ordered Ta0.5Nb0.5P (Imm2) by PET-MAD-S 1.6 (machine-learned potential) → Voigt–Reuss–Hill shear modulus 97.80 GPa, Young's modulus E in the Hill approximation 246.2 GPa, ν (Hill average) 0.259, polycrystalline longitudinal sound velocity 5.846 km s⁻¹, vt (polycrystal) 3.335 km s⁻¹, Debye temperature ΘD from the average sound velocity 439.3 K